Computed values

Y-substituted wurtzite GaN (8.33% cation-site substitution) ((0001) film, biaxial strain ε = +1%, one Ga₄₄Y₄N₄₈ quasirandom cell, no domain walls) was studied in LDA (remark: the same calculation in r2SCAN+rVV10 missed its lab check), where its d33,f (clamped film, out-of-plane) equals 4.21 pm/V.
Within r2SCAN+rVV10, the reaction GeH4 → GeH3* + H* (with the H going to the surface's N, opening one of the surface's Si-N bonds) on a-Si₃N₄ with an areal density of 4.3 per nm² for NH₂ and 4.3 per nm² for NH (surface cell area 1.16 nm²) (remark: its edge-sharing tetrahedra may be unusually reactive; one patch of a glass that a learned potential made; the slab has a lower form) is found to have a length of the H-N bond created by the reaction, measured in the product of 1.01 Å and a length of the Ge-Si bond created by the reaction, measured in the product of 2.37 Å.